Simulation summary

1. Ca4AuSnN2 (Amm2), (010)-oriented surface, thickness t = 5.2 Å: r²SCAN surface energy 1.17 J m-2
2. ScRuSi (P-62m), (10-10)-oriented surface, thickness t = 5.9 Å: r2SCAN+SOC density of states within about 0.2 eV of the Fermi energy 0.761 states/eV per atom